| compound | space group | system | theory | result |
|---|---|---|---|---|
| tetragonal MgGa2Al2 | No. 139 | Mg_Al^0 defect, pure-element reservoirs, 45-atom supercell | r2SCAN | formation energy -0.2 eV |
| tetragonal Ti8CN4 | No. 115 | Nb_Ti defect (site 4 of 4), 1 in every 16 substituted | r2SCAN | lattice parameter a 4.208 Å; lattice constant c 8.623 Å; ⟨d_NN⟩ (dopant site, 3-fold coordination) 2.167 Å; volume change per atom 0.510 % |
| tetragonal Ti2Co2In (100) surface | No. 127 | 10.5 Å thick | r2SCAN+rVV10 | work function 3.8 eV |
| hexagonal NaLa2C3O9F | No. 187 | N_O defect (3-fold site), 1 in every 27 substituted | LDA | net spin magnetization integrated over the cell 1 μ_B; highest spin magnetic moment among all atomic sites 0.829 μ_B |